First-principles data

[PBEsol] PbSi5 (No. 42): volume = 24 Å³/atom
[rVV10] C2N2Te (No. 64), external pressure of 3 GPa: volume = 19 Å³/atom
[r2SCAN+D3(BJ)] CsIF2 (No. 194): theoretical smallest direct gap = 2.994 eV
[r2SCAN] Sc2InGaO6 (No. 146): volume = 12 Å³/atom